formula; case; theory; remark; result
initially bare Si(100), with buckled dimers (p(2×2)), after adding 13.5 F per nm²; one impact of a neutral 25 eV Ar atom, incident along the normal, aimed at a point 0.1 Å from the middle of the widest gap between the top atoms, on a line that passes 1.44 Å from F 0.5 Å below the top and 0.89 Å from Si 3.5 Å below the top, slab at 0 K, depths below the host's highest atom, negative above it; r2SCAN molecular dynamics; one trajectory, not a mean; "slab KE at t = 38.7 fs 3.82 eV; slab KE at t = 46.1 fs 3.69 eV; slab KE at t = 55.5 fs 5.79 eV; slab KE at t = 181.6 fs 4.34 eV; slab KE at t = 358.5 fs 4.03 eV; slab KE at t = 469.5 fs 4.82 eV"
gaseous Ga(allyl)2⁺; singlet, cation of: bis(allyl)gallium; ωB97X-D3(BJ); -; zero-point vibrational energy 3.834 eV
4H-SiC; V_Si–F_C pair, 4H polytype, charge -2, spin 1/2, on the hexagonal site of Si and the quasi-cubic site of C, about C1 symmetry, nucleus: C with 3 Si at 1.83 to 1.84 Å, with the most spin; r2SCAN on HSE06 geometries; -; spin-up minus spin-down electron count in the atom's Voronoi cell 0.669 electrons
loss of the last ligand from Zn(N(CH3)2)* to form Zn* and N(CH3)2* on W(110); -; optB88-vdW//rev-vdW-DF2; this method puts whole depositions too far uphill; energy change of the surface reaction, each species adsorbed on its own -0.44 eV
gaseous Sn(iBu)Cl3; -; PBE0-D3(BJ); -; "d_Sn-C (central atom-ligand bond) 2.133 angstrom; d_Sn-Cl (central atom-ligand bond) 2.316 angstrom; central Sn atomic charge from intrinsic atomic orbitals 1.25 e; Bader partial charge on the Sn centre 1.90 e"
electron-impact fragmentation of ZnHF gas into the cation ZnH⁺ and the atomic anion F⁻; -; B2GP-PLYP-D3(BJ)//ωB97X-D3(BJ); not checked against measurements; 0 K thermochemical threshold energy 9.98 eV
the reaction H2* → 2 H* on Si-terminated CoSi2(111) precovered with 16.1 Si per nm²; 1.12 nm² cell; harmonic transition-state theory on RPBE//rev-vdW-DF2; -; "log10 of the rate constant of the forward reaction in s⁻¹ at 200 °C 0.9; log10 of the rate constant of the forward reaction in s⁻¹ at 300 °C 2.3; log10 of the rate constant of the forward reaction in s⁻¹ at 400 °C 3.3; log₁₀(k_−1/s⁻¹), reverse step, per site with θ = 1 for each reacting adsorbate, T = 300 °C 0.7; log10 of the reactive sticking coefficient at 300 °C -9.4"
Ar + Fe system (two neutral atoms in free space); lowest electronic state found, relative to the separate atoms; scalar-relativistic PBE0; not checked against measurements; "energy relative to the separated atoms at R = 1.8 Å 3.022 eV; energy relative to the separated atoms at R = 2 Å 1.520 eV; energy relative to the separated atoms at R = 2.2 Å 0.868 eV; energy relative to the separated atoms at R = 2.4 Å 0.555 eV; energy relative to the separated atoms at R = 2.6 Å 0.374 eV; energy relative to the separated atoms at R = 2.8 Å 0.250 eV"